DFT results

| Formula | Symmetry | Functional | Redness minus yellowness (a* − b*) |
|---|---|---|---|
| CaNiGa2 | Cmcm | r2SCAN+rVV10 | 3.0 |
| Li$_{3}$MgPt$_{4}$Te$_{4}$ | P$\bar{4}$3m, #215 | r2SCAN+rVV10 | -2.0 |
| CaNd$_{3}$Sc$_{4}$Te$_{8}$ | R$\bar{3}$m, #166 | r2SCAN | 41 |